crystal, space group, system, theory, remark, result
CH3CNC(CH2)CH2(a) → CH2C(CH2)NCCH2(a) + H(a) on CoSi2(110)-Co/Si, -, -, optB88-vdW//rev-vdW-DF2, not checked against measurements; the surface itself rearranges, ΔE of reaction with adsorbates at infinite separation 0.31 eV
ZrHfO4, No. 4, "lead atom occupying a hafnium lattice site, an ordered alloy", r²SCAN with HSE06 band edges, -, "0–0 transition energy for hole capture starting from charge state -2 2.86 eV; reorganization energy for hole capture by the q = -2 defect 0.81 eV; average phonon energy for hole capture in charge state -2 63 meV; Huang–Rhys factor S (lower bound, hole capture, q = -2) 12.9; classical energy barrier for hole capture by multiphonon emission at charge -2 1.31 eV; luminescence band width at room temperature for capture of a hole by the defect with charge -2 0.58 eV"
amorphous In-Zn mixed oxide with a molar In-to-Zn ratio of 5:1, -, "In atom (bonded to 5 O; 2.81 Å from the defect) at an O vacancy with one H 3.7 Å away (charge -1; as H on metal; the missing O was bonded to 3 In; the metals nearest to the vacant site are In at 1.9 Å, In at 2.0 Å, In at 2.4 Å, In at 2.7 Å and Zn at 4.0 Å)", DFT (r2SCAN), "not checked against measurements; a learned potential made the glass; the structure isn't a minimum in HSE06; it may ionize in a larger cell; metals trap two of the electrons, and in HSE06 such forms are almost never as stable as charge +1; without the cell's charged background, about 0.2 eV higher per unit of positive charge; with the core hole its sign may differ", initial-state ΔBE(In 1s) vs. the In mean in the defect-free film -0.02 eV; change in the atom's initial-state In 1s binding energy on introducing the defect -0.04 eV
wurtzite AlN with Mg on 16.7% of the cation sites and Zr on 16.7% of the cation sites, -, "(0001) film at -1% biaxial strain, one quasi-random Al32Mg8Zr8N48 cell, uniform polarization reversal through the layered hexagonal structure", r²SCAN+rVV10, this method missed its lab check; real films switch at far lower fields, "ideal coercive field from the steepest point of the switching energy profile, forward 27.9 MV/cm; intrinsic coercive field for backward switching, from the steepest slope of the energy path 27.4 MV/cm"
delta-ZnCl2 (100), -, "reaction Zn* + Cl* + H2O(g) → Zn(OH)* + HCl(g) at a top Zn atom (originally bonded to 4 Cl), 1.82 nm² cell", HSE06-D3(BJ)//r²SCAN+rVV10, not checked against measurements, ligand-uptake reaction energy 0.50 eV
N diffusion away from the bulk at the Al-terminated Al3Ti(110) surface, -, "the most weakly bound atom of an adsorbed layer of 5.7 N atoms/nm² (4 per cell), with the others left on the surface, from its most stable site 2.15 to 5 Å deep to that up to 2.15 Å deep", BEEF-vdW on rescaled rev-vdW-DF2 geometries, not checked against measurements; a lower route may have been missed, overall energy barrier without zero-point correction 0.81 eV
"hydroxylated β-Ga2O3(010) surface (5.8 terminal OH nm⁻², 5.8 bridging OH nm⁻²)", -, "reaction O-H* + WF6 → O-WF5* + HF (first ligand exchange), 1.37 nm² cell", transition-state theory on RPBE//r²SCAN+rVV10, r2SCAN+rVV10 missed its lab check on barriers; a higher saddle may lie on the way; a lower path may exist, "log₁₀ of the rate of crossing the barrier from the gas, per free site, in s⁻¹, at p = 1 Torr and T = 100 °C -10.8; log₁₀ of the rate of crossing the barrier from the gas, per free site, in s⁻¹, at p = 1 Torr and T = 200 °C -8.5; log₁₀ of the rate of crossing the barrier from the gas, per free site, in s⁻¹, at p = 1 Torr and T = 300 °C -6.9; log₁₀ of the rate of crossing the barrier from the gas, per free site, in s⁻¹, at p = 1 Torr and T = 400 °C -5.8"
amorphous In-Zn mixed oxide with a molar In-to-Zn ratio of 1:3, -, "O atom (bonded to 4 Zn at 1.88 to 1.99 Å) (the lower in coupling of 2 such), defect-free, quenched sample 6", HSE06 on r²SCAN geometries, such values missed their lab check; a learned potential made the glass, ¹⁷O quadrupole coupling constant (C_Q) -1.52 MHz
amorphous In-Ga-Zn oxide (In:Ga:Zn = 10:1:1), -, "In atom (neighbours O at 2.09, 2.09 and 2.18 Å; H at 2.00 Å; nearest metal In at 2.98 Å; 1.88 Å from the defect) with the most spin in its sphere at an O vacancy holding one H (charge 0; as H on metal; the missing O was bonded to 4 In; nearest metals In at 1.9 Å, In at 2.0 Å, In at 2.5 Å, In at 2.9 Å and In at 4.1 Å)", LAK on r²SCAN geometries, not checked against measurements; a learned potential made the glass; it may ionize in a larger cell; the isotropic part lacks core polarization; this form is never the stable one in HSE06, ¹¹⁵In Fermi contact hyperfine coupling 1823 MHz; principal value of A(¹¹⁵In) with the smallest magnitude 1740 MHz; ¹¹⁵In hyperfine coupling tensor principal component (intermediate in magnitude) 1753 MHz; principal hyperfine parameter Aii of ¹¹⁵In (largest in magnitude) 1977 MHz
one Ca atom on suspended single-layer 1H-MoSe2 with one O substituting for Se on the upper side, -, at the transition state for passing through, r²SCAN+rVV10, -, "z − z_mid, with z_mid the mid-plane of the sheet -1.94 Å; Bader charge of Ca 1.41 e; μ_Ca (Hirshfeld) 0.09 μ_B; M_tot 0.0 μ_B; d_min(Ca–Se) 2.55 Å; d_min(Ca–Mo) 2.94 Å"
amorphous In-Ga mixed oxide with a molar In-to-Ga ratio of 2:1, -, "In atom (bonded to 6 O at 2.14 to 2.32 Å), defect-free, quenched sample 7", DFT (r2SCAN), "such values missed their lab check, which had only other elements; a learned potential made the glass; the sign means little, as η is near 1", ¹¹⁵In quadrupole coupling C_Q (eQV_zz/h) 133 MHz; η (EFG) 0.91
CH2CCHCCH adsorbed on the Ir(100) surface, -, -, optB88-vdW//rev-vdW-DF2, the same calculation in rev-vdW-DF2 missed its lab check, "surface binding energy of the adsorbate, Eb (negative if bound) -5.51 eV; formation energy ΔEf with respect to gaseous CH4 and H2 3.73 eV"
anatase TiO2, No. 141, "nitrogen atom occupying an oxygen lattice site complexed with an yttrium atom occupying a titanium lattice site, in its lowest form at each charge", hybrid DFT (HSE06), the supercell may bias an open shell's anisotropy; not checked against measurements, "lowest principal elastic dipole moment at charge +1 and EF = Ev (positive sign: defect expands the lattice) 24.7 eV; middle eigenvalue of the elastic dipole tensor, charge state +1, EF at the valence band maximum (positive for lattice expansion) 25.9 eV; P_max(q = +1, EF = E_VBM), largest eigenvalue of the elastic dipole tensor (positive = expansion) 29.9 eV"
wurtzite AlN, No. 186, "gold atom occupying an aluminum lattice site, net spin 3 μB at charge +1 and 2 μB at charge 0", r²SCAN + one-dimensional multiphonon theory with HSE06 coupling, "other routes probably dominate; depends on where the coupling is taken; such values missed their lab check badly, and real capture can be far faster", "σp (direct multiphonon, 300 K, q = 0) 2.8e-17 cm²"
wurtzite ZnO, No. 186, "technetium atom occupying a zinc lattice site, charge +1, spin 2, about Cs symmetry, nucleus: Zn with 4 O at 1.95 to 1.96 Å, 3.41 Å from the atom with the most spin, mean of 2 alike", r²SCAN on HSE06 geometries, the isotropic part lacks core polarization, isotropic hyperfine coupling constant of ⁶⁷Zn 4.14 MHz; axial component (A∥ − A_iso)/2 of the ⁶⁷Zn hyperfine tensor 0.27 MHz
silicon (100) surface in the 2×1 reconstruction with one chlorine atom at each end of every dimer, -, "etch step (*Ge)(*Si)(*SiCl)SiCl + Cl2(g) → (*Si)(*SiCl)SiCl2 + *GeCl (Cl2 breaking the Si-Ge back bond; Ge in place of one of the site's Si neighbours), 1.18 nm² cell", r²SCAN+rVV10, -, "Δμ⊥ per cell (outward positive, post-step minus pre-step surface, any gas product gone) -0.02 e Å"
elementary step SiHCl3* → SiCl3* + H* on the Ni/Si-terminated NiSi(111) surface precovered by 0.6 iPr-dad nm⁻², -, "1.54 nm² cell, iPr-dad: 1,4-diisopropyl-1,4-diazabutadiene", optB88-vdW//rev-vdW-DF2, the same calculation in rev-vdW-DF2 missed its lab check on clean surfaces' barriers; the clean surface's cell may differ in width, "change in apparent activation energy relative to the clean surface, both measured from the gas phase -0.19 eV"
cubic Au, No. 225, "substitutional Hf (Au site) at the 1/2⟨110⟩ dislocation of edge character, Burgers vector 1/2⟨110⟩, line along ⟨112⟩, glide plane (111), one defect per 10.0 Å of line", RPBE on PBEsol geometries, the same calculation in r2SCAN missed its lab check in other metals, dislocation binding energy Eb (Eb > 0 means attraction) 0.06 eV
"CO adsorbed on (112)-oriented, Si-terminated tetragonal WSi2 after predeposition of 14.5 Si atoms per nm²", -, 1.24 nm² cell, rev-vdW-DF2, the surface itself rearranges; the search may have missed a lower arrangement of the layer, minimum bond length from adsorbed-species carbon to surface silicon 1.87 Å; minimum bond length from adsorbed-species oxygen to surface silicon 1.71 Å; C–O bond distance in the adsorbate 1.49 Å
the reaction Ta(CH3O)4(NH)* + H* → Ta(CH3O)3(NH)* + CH3OH* on N-terminated ε-TaN(10-11), -, -, optB88-vdW//rev-vdW-DF2, "the same calculation in rev-vdW-DF2 missed its lab check; only an estimate, as no saddle converged", activation energy Ea (reference: reactants adsorbed separately) 1.29 eV
polar orthorhombic (Pca21) HfO2 with Ti on 6.25% of the cation sites, -, "(111) film at -2% biaxial strain, one quasi-random Hf30Ti2O64 cell, uniform polarization reversal with oxygen crossing the cation planes, through Pbcm", DFT (PBEsol), not checked against measurements, "polarization switching barrier 134.4 meV per formula unit; ΔE(reversed − initial), same dopant site occupancy -3.1 meV per formula unit; spontaneous polarisation along c, taken as half the switched charge 66.2 μC/cm2"
tetragonal Ta4N3, No. 139, "interstitial indium atom, vacancy-ordered rock-salt structure", DFT (r2SCAN), not checked against measurements; the ideal crystal is unstable in this method, "dissolution energy of In, referenced to bulk In 8.92 eV"
gaseous Al2(C5H10N)2(Me)4 (C5H10N has SMILES [NH-]C1CCCC1), -, "from the crystal with space group P41212, 4 formula units per primitive cell", rev-vdW-DF2, -, electric dipole moment 0.20 D; lowest ω_harm 25 cm^-1; average Al–C bond length 1.975 Å; average Al–N bond length 1.975 Å
As_In near the interface of HfO2 on InAs(001) with In termination, -, "6.7 Å into the InAs from interface 2, the lower cation-terminated (001) face of InAs against HfO2, at a site bonded to 4 As", hybrid DFT (HSE06), one site in one model; one charge is only metastable; this method missed its lab check, "ET,vert(+1→0) − EV(InAs) 0.73 eV; energy gained by relaxing the defect in charge state 0 from the geometry of charge state +1 0.16 eV; ET,vert(0→+1) − EV(InAs) 0.40 eV; energy gained by relaxing the defect in charge state +1 from the geometry of charge state 0 0.17 eV; ΔQ between the relaxed geometries of charge states +1 and 0 2.6 amu^½ Å"
O-vacancy–H complex near the interface of Al-doped HfO2/SiO2 on Si(001), -, "0.5 Å into the amorphous SiO2 from interface 2, the first interface of SiO2 with HfO2", DFT (r2SCAN), one site in one model; one charge is only metastable; includes a wider rearrangement of the stack; the same calculation in HSE06 missed its lab check, "ε(+1/0) − E_VBM, Si 1.80 eV"
cubic CdMg3Te4, No. 215, "interstitial platinum atom, an ordered alloy", r²SCAN+rVV10 with HSE06 band edges, a lower state may be missing, zero-phonon energy for electron capture at a centre of charge +1 2.03 eV; reorganisation energy λ for electron capture by a centre of charge +1 0.36 eV; average phonon energy ⟨ħω⟩ for electron trapping at a defect of charge +1 21 meV; Huang–Rhys factor (lower bound) for electron capture in the +1 charge state 17.4; classical nonradiative multiphonon (NMP) barrier for electron capture in charge state +1 1.92 eV; luminescence band width at room temperature for capture of an electron by the defect with charge +1 0.33 eV
wurtzite GaN with 4.17% Li and 4.17% Ta on the cation sublattice, -, "stress-free, one quasi-random Ga44Li2Ta2N48 cell, single domain", DFT (PBEsol), the same calculation in r2SCAN+rVV10 missed its lab check, "d33 3.4 pm/V; d31 -1.6 pm/V; d15 -3.2 pm/V; film piezoelectric modulus d33,f under substrate clamping, along c 2.47 pm/V"
RuH(PF3)* fragmentation step giving RuH* + PF3* on a RuAl(110) slab with an Al/Ru mixed termination, -, -, RPBE//rev-vdW-DF2, a ligand is bound by another atom than usual; the saddle has no imaginary mode on a rigid slab, activation energy from the adsorbed reactant 0.05 eV
self-trapped holes (a peroxide at charge +2) in amorphous Ga-Zn oxide (Ga:Zn = 1:5), -, "charge +2, as a peroxide ion, with O bonded to Ga at 1.94 Å, Zn at 2.22 Å, and O bonded to Zn at 1.98 Å, Zn at 2.05 Å", DFT (r2SCAN), a learned potential made the glass; the holes would rather be in the valence band, O–O bond length 1.483 Å; highest harmonic wavenumber of the defect with the host atoms frozen 846 cm^-1; ⟨q_Bader⟩ of those O atoms -0.70 e
α-cristobalite SiO2(101) with a single-silanol density of 4.9 nm⁻², -, "band of the wag of CH2 bonded to two C (mixed with the wag of CH2 bonded to C and N; bend of OH bonded to Si; the higher in wavenumber of 2 such; one mode per cell) at the reacting site after the step O-H* + SiMe3(NC4H8) → O-SiMe2(NC4H8)* + CH4, 1.6 nm² cell", r²SCAN+rVV10, such values missed their lab check in r2SCAN+rVV10; the product may have lower forms, ω_harm 1314 cm^-1
freestanding (101)-oriented tetragonal HfO2 (P42/nmc) thin film with a thickness of 6 cation layers, -, "indexed on a 3.6 × 3.6 × 5.2 Å cell, with 2 H2O taken up on each face, doped with 1 Si for Hf per 45 Å² cell, dopants in the second cation layer at the face with the lower vacuum level before doping", r²SCAN on r²SCAN+rVV10 geometries, not checked against measurements, "reaction energy for Si doping from alpha-cristobalite, expelling monoclinic-phase HfO2 0.474 eV per Si"
"V-doped SiGe (F-43m, 6.25% of Ge sites substituted, 1.5×10²¹ cm⁻³)", -, "ordered alloy, periodic array of neutral dopants, at the undoped r2SCAN lattice, no spin-orbit coupling", LAK on r²SCAN geometries, not checked against measurements, "doping-induced shift of the lowest level of the split valence band edge (majority spin) -0.241 eV; weight of the valence band maximum (VBM) state in its lowest split level, majority spin 79 %; energy shift on doping of the second-lowest component of the split valence band maximum in the majority-spin channel 1.519 eV; 2nd-lowest Ev sublevel spectral weight (majority spin) 9 %; doping shift of level 3 (counted upward in energy) of the split VBM, majority spin 2.070 eV; majority-spin spectral weight of the third-lowest split valence-band-edge level 9 %"